Calculated properties

Sn3S4Se2 (R3) | MS-PBEl | effective mass of electrons 0.44 m_0
triclinic ordered RbTe0.5Se0.5S2 (#1) | WC | effective mass of electrons 0.87 m_0
trigonal RaCa2As2 (#164) | HSE06 | effective mass of electrons 0.54 m_0
HfP2O6Cl2 (P-3m1) | SCAN+rVV10 (remark: doubtful) | effective mass of electrons 1.10 m_0
monoclinic In2GeTe6 (#15) | PBEsol | effective mass of electrons 0.32 m_0
monoclinic GeSiS3 (#14) | rVV10 | effective mass of electrons 0.55 m_0
orthorhombic ZnTiO3 (zinc metatitanate) (#36) | OFR2 (remark: doubtful) | effective mass of electrons 1.88 m_0
Al3GaPAs2Sb (P1) | r2SCAN (remark: doubtful) | effective mass of electrons 0.23 m_0
trigonal ordered Rb0.5K0.5AgTe (#164) | HSE12s | effective mass of electrons 0.14 m_0
trigonal SnPt2Se6 (#162), ultrathin sheet, 2 layers | HSEsol | effective mass of electrons 0.75 m_0
orthorhombic BiSbTe3 (#31), ultrathin sheet, 1 layer | rVV10 | effective mass of electrons 0.12 m_0
SrI2 (R-3m), sheet, 1 layer | HSE06+D3 | effective mass of electrons 0.58 m_0